Task: estimate the r2SCAN+U result for BaMo2O3(PO4)(P2O7) [Cc].
Answer: 5p orbital population per Ba atom (occupied states) 6.0, Ba 5p-band center vs. VBM (occupied states) -11.22 eV, 4d orbital population per Mo atom (occupied states) 3.4, Mo 4d-band center vs. VBM (occupied states) -5.16 eV, 3p orbital population per P atom (occupied states) 1.1 and P 3p-band center vs. VBM (occupied states) -6.24 eV